First-principles data

Formula & Space group & Functional & Remark & top zone-centre optical mode [cm⁻¹] \\
\hline
ZrVRu$_2$ & Fm$\bar{3}$m & HISS & without LO-TO splitting & 241 \\